DFT results

[PBEsol, with HSE06's band energies] Cd₂SbI (space group I4̄2d, tetragonal), carriers: electrons: acoustic phonons' share of the electrons' resistance, to the nearest 5% = 5 %, electrons' density-of-states mass on HSE06's bands = 0.11 mₑ
[PBEsol, with HSE06's band energies] Pb3TeI3Cl (space group P-3m1), carriers: electrons: acoustic phonons' share of the electrons' resistance, to the nearest 5% = 0.0 %, electrons' density-of-states mass on HSE06's bands = 0.28 mₑ
[PBEsol, with HSE06's band energies] NaNbSe2 (space group P63/mmc), carriers: electrons: acoustic phonons' share of the electrons' resistance, to the nearest 5% = 10 %, electrons' density-of-states mass on HSE06's bands = 1.93 mₑ
[PBEsol, with HSE06's band energies] RbTlS₂ (space group I4/mcm, tetragonal), carriers: electrons: acoustic phonons' share of the electrons' resistance, to the nearest 5% = 0.0 %, electrons' density-of-states mass on HSE06's bands = 0.35 mₑ
[PBEsol, with HSE06's band energies] TlLaCd2Se4 (space group P-3m1), carriers: electrons: acoustic phonons' share of the electrons' resistance, to the nearest 5% = 0.0 %, electrons' density-of-states mass on HSE06's bands = 0.18 mₑ